| Compound | System | Theory | Remark | Energy of the activated complex (ref. charge-neutral passivated site alone and free H2) [eV] |
|---|---|---|---|---|
| an O dangling bond (backed by three Hf) near the interface of amorphous HfO2 on monolayer WS2 | 1.8 Å into the amorphous HfO2 from interface 1, total charge 0, reaction: O-H + H′2 → O-H′ + HH′ | HISS | one path at one site in one model; an end point may not be fully relaxed; more than one step, with one saddle converged; not checked against measurements | 1.26 |
| a Si dangling bond (backed by three Si) near the interface of HfO2 on Si(001) | 0.6 Å into the Si from interface 1, the upper (001) face of Si against HfO2, total charge 0, reaction: Si-H + H′2 → Si-H′ + HH′ | RPBE | one path at one site in one model; an end point may not be fully relaxed; more than one step, with one saddle converged; the same calculation in HSE06 missed its lab check | 2.75 |
| an N dangling bond (backed by two Si and one Ga) near the interface of Si3N4 on the polar faces of Al0.25Ga0.75N | 1.4 Å into the amorphous Si3N4 from interface 1, the metal face, (0001), of Al0.25Ga0.75N against Si3N4, total charge 0, reaction: N-H + H′2 → N-H′ + HH′ | r2SCAN+rVV10 | one path at one site in one model; more than one step, with one saddle converged; not checked against measurements | 1.98 |